Calculated properties

wet-etch step in which OH⁻(aq) breaks the Si-Si bond of Si(OH)₃-Si(GeH₃)₃ (cluster model of SiGe), extra explicit waters: 3, etchant: 1 M, mechanism: associative | LC-ωPBE-D3(BJ)/SMD//B3LYP-D4 (remark: this method missed its lab check; the change with temperature is unreliable) | log10 of the per-bond transition state theory rate in s⁻¹ at 80 °C in 1 M etchant 4.5
monoclinic As2Se3 (P21/c), interstitial Mn, in the growth that favours it most, with chemical potentials relative to the elements of -1.76 eV for Mn | r²SCAN+rVV10 with HSE06 band edges (remark: a lower state may be missing; not checked against measurements) | formation energy at the VBM for charge state +3 -0.39 eV | formation energy at the VBM for charge state +2 -0.56 eV | formation energy at the VBM for charge state +1 0.75 eV | formation energy at the VBM for charge state 0 1.96 eV | formation energy at the VBM for charge state -1 3.35 eV | formation energy at the VBM for charge state -2 5.06 eV
amorphous Al₂O₃ surface with OH at an areal density of 7.2 nm⁻², C atom (bonded to H, O and 2 C; one of 4 alike) of intact adsorbed Hf(OiPr)4, coverage = 0.45/nm2 | HSE06 ΔSCF on r²SCAN+rVV10 geometries (remark: not checked against measurements; one small patch, and a learned potential made the glass; the surface is metastable, as it has a lower form) | core-level C 1s binding-energy shift (relative to C bonded to H, O and 2 C in gaseous Hf(OiPr)4) -0.81 eV
Si-C bond-breaking step in wet etching of low-k SiCOH (modeled by the Si(OH)₃-CH₃ cluster) by aqueous OH⁻, extra explicit waters: 2, etchant: 1 M, mechanism: associative | DLPNO-CCSD(T)/CBS//B3LYP-D4 plus ωB97M-V/SMD solvation (remark: this method missed its lab check) | free energy of the pre-reaction complex with respect to the isolated reactants at 25 °C -9.6 kJ/mol | Gibbs free energy of the first transition state (Si-O bond formation) relative to the separated reactants at 25 °C 40.2 kJ/mol | Gibbs free energy of the intermediate (adduct) relative to the separated reactants at 25 °C 23.9 kJ/mol | G(TS2) − ΣG(isolated reactants) for Si–C bond breaking with H transfer at 25 °C 113.8 kJ/mol | ΔG(separated reactants → product complex) at 25 °C -102.3 kJ/mol
TiAlN2 (I41/amd), P trapped at a vacancy of N, P next to 3 Al and 3 Ti, including the vacancy's formation, P taken from PH3 with release of H2, removed N referred to the pure element | r²SCAN+rVV10 on rescaled r²SCAN geometries (remark: not checked against measurements) | heat of solution without zero-point correction 5.45 eV | E_sol incl. r2SCAN ZPE 5.30 eV
HfSiO4 (I41/amd), Si on Hf's site, net spin 1 μB at charge -1 and 0 μB at charge -2 | DFT-r2SCAN (remark: this method missed its lab check) | trap level Et − Ev (-2/-1) 4.75 eV | trap depth Ec − Et (-2/-1) 1.24 eV
cubic Zn₄SeS₃ (#215), Te substituting for S, atomically ordered alloy, growth limit most favourable to defect formation, tellurium and sulfur chemical potentials of 0 and -0.83 eV, respectively, measured from the elements | r²SCAN with HSE06 band edges (remark: not checked against measurements) | formation energy at the VBM for charge state 0 0.36 eV
interstitial C near the interface of Al2O3 on 4H-SiC(0001), 1.0 Å into the amorphous Al2O3 from interface 1, the Si face, (0001), of 4H-SiC against Al2O3, bonded to 1 O + 1 Si at charge +2, bonded to 1 Al + 1 H + 1 O + 1 Si at charge -2 | DFT-HSE06 (remark: one site in one model; includes a wider rearrangement of the stack; this method missed its lab check; includes rebonding) | vertical transition level for charge +1 to 0 above the VBM of 4H-SiC 3.04 eV | Franck-Condon shift in the final state of the +1 → 0 charge transition 1.46 eV | vertical transition level for charge 0 to +1 above the VBM of 4H-SiC -0.19 eV | Franck-Condon shift in the final state of the 0 → +1 charge transition 1.77 eV | mass-weighted displacement ΔQ between charge states +1 and 0 7.4 amu^½ Å
an α-In2Se3-type monolayer of GaInSSe2 (Se-Ga-S-In-Se from the bottom), the polar form is the one with its fourfold metal below, in a form that is polar, but stacked as AbBaC, on its own relaxed lattice | DFT (LDA) (remark: not checked against measurements) | total energy referenced to the polar state 12.89 meV per 5-atom cell
cubic germanium (Ge) (#227), As on Ge's site at the perfect screw dislocation, Burgers vector 1/2⟨110⟩, line along ⟨110⟩, core structure: glide set, reconstructed with a double period, one defect per 16.1 Å of line | dielectric-dependent r²SCAN hybrid on r²SCAN geometries (remark: the same calculation in r2SCAN missed its lab check in Si; the clean core has a lower form, which was corrected for; an electronic state is unsure) | defect–dislocation binding energy (>0 attractive), Fermi level 48% up the band gap, core charge 0, bulk charge +1 0.23 eV
F elimination from adsorbed SiCl₂F₂ to adsorbed SiCl₂F on Si-terminated ZrSi₂(021) (lattice axes c < a < b) | RPBE//rev-vdW-DF2 (remark: not checked against measurements) | reaction energy at infinite separation of the adsorbed species -0.50 eV
hydroxylated (101) surface of α-cristobalite SiO₂, 4.9 OH nm⁻², all single silanols, reaction O-Sb(OEt)2* + H → O-Sb(OEt)* + EtOH (ligand's removal by a hydrogen atom; following O-H* + Sb(OEt)3 → O-Sb(OEt)2* + EtOH; the grafted Sb is bonded to one O of the surface), 1.63 nm² supercell | HSE06-D3(BJ)//r²SCAN+rVV10 (remark: not checked against measurements) | adsorption energy prior to reaction, negative for binding -0.02 eV | E(separated products) − E(separated reactants) -0.79 eV | reaction energy from separated reactants to separated products, best site found -0.86 eV | energy of the adsorbed products relative to the separated reactants, before desorption -1.63 eV | desorption energy of the gaseous product 0.84 eV
wurtzite AlN (P63mc), S on N's site next to Zr on Al's site, in its lowest form at each charge | DD-r²SCAN (remark: not checked against measurements) | V_rel (q = 0) 22.3 Å³ | slope of the defect formation energy versus biaxial strain in the (001) plane (tensile positive) for charge state 0 -499 meV/% | dE_f/dε (uniaxial stress ∥ [100], tensile ε > 0, q = 0) -178 meV/%
MoO₂Cl₂ + GeH₃ → MoO₂Cl + GeH₃Cl (abstraction, gas phase) | ωB97X-D3(BJ) | entropy of reaction at 298 K and 1 bar 17.7 J/(mol K) | ZPE contribution to the enthalpy of reaction 5.7 kJ/mol
amorphous InGaZnO₄ generated with a cooling rate of 3 K/ps, O atom (of a hydroxyl; neighbours In at 2.14 Å (which has 5 O), In at 2.25 Å (5 O); H at 0.979 Å; 0.98 Å from the defect) at interstitial H (charge +1; as a hydroxyl; nearest metals In at 2.6 Å, In at 2.6 Å, In at 2.6 Å, Zn at 2.7 Å and Zn at 3.0 Å), spectral broadening 1 eV, measured ZnO peak used as the energy calibration standard | LAK with a full core hole on r²SCAN geometries (remark: not checked against measurements; a learned potential made the glass) | X-ray absorption cross-section σ at O K-edge peak 1 of 3 0.70 Mb | O K-edge absorption cross section at the 2nd of 3 peaks 1.08 Mb | σ_abs at the 3rd of 3 O K-edge peaks 1.09 Mb
substitutional Cl on the O site in amorphous Ga-Zn-O (Ga:Zn = 1:1), Fermi energy set to the CBM, with respect to ½Cl₂ and ½O₂ | HSE06 (relaxed in HSE06) (remark: a learned potential made the glass; not checked against measurements; some of its traps are shallow in r2SCAN, and may ionise in a larger cell) | formation energy standard deviation among defect sites, charge -1 0.44 eV
rhombohedral perovskite lanthanum aluminate, Hf substituting for Al | DFT-HSE06 (remark: this charge state isn't settled) | dNN(Hf–O) at q = +1 2.02 Å | Δr(Hf) from the lattice site, q = +1 0.00 Å
transition state 2 for oxidative attack of aqueous H₂O₂ on the Si-Ge bond of the SiGe model cluster Si(OH)₂F-GeH₃, 3 further explicit waters, etchant at 1 mol/L, multistep oxidation; at this point: Ge-O forms, Si-Ge breaks, O-O breaks and H transfer | ωB97M-V/SMD//B3LYP-D4 | Wiberg bond index of the Si–Ge bond to the leaving group 0.63 | partial charge on the central Si from IAO population analysis 1.70 e | charge of the departing Ge atom in the intrinsic atomic orbital basis 0.15 e
gallium nitride (GaN), Cd-Mg pair (Cd_Ga–Mg_Ga), lowest-energy configuration for each charge state | DFT-r2SCAN (remark: the pair may not be bound; not checked against measurements) | Ω_rel for q = -2 with EF at the valence-band maximum 11.9 Å³ | relaxation volume of the defect with charge -2, electron chemical potential at the CBM 0.5 Å³ | dE_f/dε_∥ ((001) biaxial strain, tension positive, charge state -2, EF = E_VBM) -190 meV/% | strain derivative of the defect formation energy for uniaxial stress along [100] (tensile strain positive), charge state -2, EF at the VBM, minimum over defect orientations -65 meV/% | formation energy change per unit tensile strain under [100] uniaxial stress, highest value over orientations, q = -2, EF at the valence band maximum -61 meV/%
surface formed by adsorbing 0.9 N per nm² on clean NiSi(010) (Miller indices in the Pnma cell whose shortest axis is b), 1.13 nm² supercell | r²SCAN+rVV10 (remark: a rebuilt layer, which a real surface needn't reach; the starting surface has a lower form) | initial-state mean Bader charge of the surface nickel atoms that go on to bond 1 added N -0.48 e | average Bader charge on surface Ni atoms with 1 added N, after surface modification -0.33 e | initial mean bond distance to back-bonded Si neighbors, intact bonds, for surface Ni that takes up 1 added N 2.320 Å | mean interatomic distance along intact Ni–Si back bonds in the modified surface, for surface Ni binding 1 added N 2.333 Å
amorphous indium gallium oxide with an atomic In:Ga ratio of 2:1, O atom (bonded to 1 In and 2 Ga; 2.71 Å from the defect) at interstitial H (charge -1; as a hydroxyl; nearest metals In at 2.6 Å, In at 2.6 Å, In at 2.6 Å, Ga at 2.8 Å and In at 2.9 Å) | LAK on r²SCAN geometries (remark: such values missed their lab check; a learned potential made the glass; it may ionize in a larger cell; metals trap two of the electrons, and in HSE06 such forms are almost never as stable as charge +1) | ¹⁷O quadrupole coupling C_Q (eQV_zz/h) 4.33 MHz
clean Y₂O₃(111) slab with the bixbyite structure, ligand transfer O* + NbCl5 → O-NbCl4* + Cl*, which hands Cl to a top Y atom (originally bonded to 5 O), 1.94 nm² supercell | r²SCAN+rVV10 (remark: the ligand ends on another atom) | ΔZPE of reaction (separated reactants → product) 0.02 eV
tetragonal (P42/nmc) HfO2 with Sc on 6.25% of the cation sites and H on 3.12% of the anion sites, stress-free, one quasi-random Hf30Sc2O62H2 cell | DFT (LDA) (remark: not checked against measurements) | pseudocubic lattice parameter, shortest axis 4.999 Å | length of the middle pseudocubic axis 4.999 Å | longest pseudocubic axis 5.090 Å
perovskite BaTiO3 with 2 La for Ba and 2 Sc for Ti in 8 formula units, one quasi-random cell, stress-free, space group Cm | HSE06 on r²SCAN+rVV10 geometries (remark: not checked against measurements) | computed band gap 3.89 eV
a Ga dangling bond (backed by two As and one O) near the interface of Al2O3 on cation-terminated In0.5Ga0.5As(001), 0.5 Å into the In0.5Ga0.5As from interface 1, the upper cation-terminated (001) face of In0.5Ga0.5As against Al2O3, total charge 0, reaction: Ga-H + H2O → Ga-OH + H2 | r²SCAN + transition-state theory with a kT/h prefactor (remark: one path at one site in one model; the products have a lower arrangement; not checked against measurements) | log10 of the ZPE-corrected reverse rate constant in s⁻¹ at 125 °C -2.4 | log10 of the ZPE-corrected reverse rate constant in s⁻¹ at 400 °C 4.1
B1 lead selenide, Cl substituting for Se, using elemental reference phases for the atomic chemical potentials | r²SCAN+rVV10 with HSE06 band edges (remark: not checked against measurements) | formation energy ΔEf with the Fermi level at the center of the bandgap -0.91 eV | thermodynamically stable charge state at EF = E_VBM + Eg/2 1 e
a free-standing (101) film of 3 cation layers cut from tetragonal (P42/nmc) HfO2, indexed on a 3.6 × 3.6 × 5.2 Å cell, with 4 H2O taken up on each face per 45 Å² cell | r²SCAN on r²SCAN+rVV10 geometries (remark: the same calculation in r2SCAN+rVV10 missed its lab check; the bare film is only metastable; it may have no barrier to the lower form; only metastable) | mean H₂O uptake energy per molecule, relative to the adsorbate-free film (negative if downhill) -1.139 eV
beta-silicon nitride, O interstitial, in the q = -2 charge state | HSE06 (partly with r²SCAN force constants) + T-matrix (remark: not checked against measurements; the defect's scattering is probably a little low; a charged defect's resonance can depend on the cell's size; this method makes the pure crystal's conductivity far too high) | first (lowest) phonon-scattering resonance frequency, from phase shifts, whether sharp or broad 6.3 THz
elementary step RuF₅* → RuF₄* + F* on RuSi(110) (CsCl structure, Ru/Si termination) precovered with 4.1 I nm⁻², supercell area of 0.97 nm² | r²SCAN+rVV10//rev-vdW-DF2 (remark: the same calculation in rev-vdW-DF2 missed its lab check on clean surfaces' barriers; the layer rearranges into a higher form than its reference, and a lower one may exist; no saddle, as the path falls straight to the products) | apparent barrier along the proposed path, referenced to the gas-phase reactant -3.08 eV
bare Co(0001), band of the C-H stretch of CH bonded to two C and two Co (one mode per cell) at the reacting site after the step aniline → NHPh* + H* (aniline dissociates at a bond to H), 0.8 nm² cell | DFT-PBEsol (remark: the product may have lower forms) | mean bond distance of the stretching bonds 1.118 Å
amorphous In-Ga-Zn-O (In:Ga:Zn = 2:1:1), O atom (neighbours Ga at 1.94 Å (which has 5 O), Zn at 2.04 Å (4 O), Zn at 2.13 Å (4 O), In at 2.16 Å (4 O); 2.65 Å from the defect) at an O vacancy (charge 0; the missing O was bonded to 3 In and 1 Zn; nearest metals In at 1.8 Å, In at 2.0 Å, Zn at 2.1 Å, In at 2.6 Å and Ga at 3.3 Å), spectral broadening 1 eV, measured ZnO peak used as the energy calibration standard | r²SCAN with half a core hole (remark: such values missed their lab check; a learned potential made the glass) | rising-edge energy at 0.25 Mb in the O K-edge absorption spectrum 531.24 eV | O K-edge absorption centroid position in the 528–548 eV window 538.75 eV | energy of the 1st of 4 peaks in the oxygen K-edge X-ray absorption spectrum 534.6 eV | absorption peak position E_peak at the O K edge (peak 2 of 4) 537.1 eV | position of the 3rd of 4 oxygen K-edge X-ray absorption peaks 541.5 eV | O K-edge XAS peak position (4th of 4 peaks) 544.7 eV
clean In₂O₃(111) (bixbyite, space group Ia-3), surface In atom (bonded to 5 O, and to F of the adsorbate; 1.2 Å below the adsorbate-free surface's top heavy atom; one of 2 alike) beside reacted WF6 (split into F5W (on In and O) and F (on In)), coverage = 0.56/nm2 | r²SCAN ΔSCF on r²SCAN+rVV10 geometries (remark: its lab check passed, but had no case like this; other products may be lower) | In 3d5/2 core-level shift with respect to the substrate line 0.22 eV | In 3d5/2 initial-state shift vs. the substrate line 0.04 eV | core-hole screening contribution to the In 3d5/2 BE shift relative to the substrate signal 0.18 eV